DFT results

According to DD-PBE0 on HSE06 geometries, interstitial vanadium (V, which isn't a vacancy) in zinc-blende SiGe [F-43m] (an ordered alloy, charge +2, spin 3/2, about Td symmetry, nucleus: Si with 4 Ge at 2.39 to 2.47 Å and 1 V at 2.51 Å, 2.51 Å from the atom with the most spin, mean of 4 alike) has a spin-up minus spin-down electron count in the atom's Voronoi cell of 0.029 electrons.
At the ωB97X-D3(BJ) level, the gas-phase reaction Hf(MeCp)2(CH3)2 + Si(O)(OSiH3)2 → Hf(OSi(OSiH3)2(cyclo[C(CH3)CHCHCHCH]))(MeCp)(CH3)2 (second reactant: a molecular model of a silanone, which is an Si=O; surface modeled: silica) shows a Δ<sub>r</sub>S(298 K, 1 bar) of -173.2 J/(mol K) and a reaction zero-point energy change ΔE<sub>ZPE</sub> of -0.7 kJ/mol.
According to HISS, the Sc<sub>Hf</sub>–Vac<sub>O</sub> center in HZO [Pc] (at an O site coordinated by 2 Hf and 1 Zr (mean distance 2.11 Å), magnetic moment 1 μB in charge state 0 and 0 μB in charge state -1, metastable configuration in charge state -1) (remark: the host also self-traps holes; such values missed their lab check) has a spectral width of the emission at T = 0 K (h⁺ capture, initial q = -1) of 0.51 eV.
At the r2SCAN molecular dynamics level, the recoil ejection of S from the surface of initially bare Cu(110), then modified (added S: 1.4 per nm²) (kick along the outward normal to the S atom, which has 5 S-Cu bonds to the surface and is outermost, 0.72 nm² cell at 0 K) (remark: this method missed its lab check on differences between elements' cohesive energies; from the kinematics of one elastic head-on hit from behind, so not a sputtering threshold) shows a minimum incident He ion energy to reach the recoil threshold of 13.9 eV, a minimum incident Ne ion energy to reach the recoil threshold of 5.78 eV, a minimum incident Ar ion energy to reach the recoil threshold of 5.55 eV, a minimum incident Kr ion energy to reach the recoil threshold of 6.85 eV, a minimum incident Xe ion energy to reach the recoil threshold of 8.69 eV and a threshold incident electron energy E<sub>th</sub> for knock-on ejection of 74.6 keV.
According to r2SCAN on r2SCAN+rVV10 geometries, a surface Ta atom (bonded to 5 N, and to C of the adsorbate; 0.5 Å below the adsorbate-free surface's top heavy atom; one of 2 alike) beside intact adsorbed Ru(EtCp)2 on bare cubic TaN(100), distorted (coverage 0.65 per nm²) (remark: the thin slab distorts; the surface is metastable, as it has a lower form; a lower magnetic state wasn't used; partly dissociated, with a bond stretched by over 18%; a bond of the surface opens) has an initial-state Bader charge of Ta (no core hole) of 2.00 e and a Bader charge on Ta in the core-hole state, including the charge of the hole of 1.46 e.
At the r2SCAN on r2SCAN+rVV10 geometries level, Gd replacing a host Hf atom at the head-to-tail 90° domain wall lying in the (011) plane of orthorhombic Hf<sub>0.5</sub>Zr<sub>0.5</sub>O<sub>2</sub> (Pca2_1, No. 29) (a twin that exchanges b and c, by the operation (a,c,b), cations ordered in planes that alternate along a, charge -1, defect at (0, 0, 0) of the non-polar parent's cell, one defect per 75 Å² of wall, wall moving with oxygen staying in its cation tetrahedron) (remark: not checked against measurements) shows a total barrier to moving the same area of domain wall with no defect present of 0.054 eV.
According to r2SCAN+rVV10//rev-vdW-DF2, solid Er(C9H15O2)3(bipy) (C9H15O2 has SMILES CC(C)C(=O)C=C([O-])C(C)C) (molecular crystal, space group P-1, 4 formula units per primitive cell) (remark: the same calculation in rev-vdW-DF2 missed its lab check on differences between like compounds) has a ΔE<sub>sub</sub> (static, no vibrations) of 199.3 kJ/mol and a latent heat of sublimation at 298 K, estimated by subtracting 2RT from the static energy of 194.3 kJ/mol.
At the r²SCAN level, vacancy-mediated Mg diffusion in palladium silicide [P-62m] (replacing palladium, with a palladium-site vacancy as its partner) shows a QTAIM charge of Mg in the ground-state configuration of 1.64 e, a magnetic moment of Mg in the lowest-energy state of 0 μB, a relaxation volume in the lowest-energy state of -3.2 Å³, a d<sub>min</sub>(Mg-Pd) in the lowest-energy configuration of 2.75 Å and a d<sub>min</sub>(Mg-Si) in the lowest-energy configuration of 2.82 Å.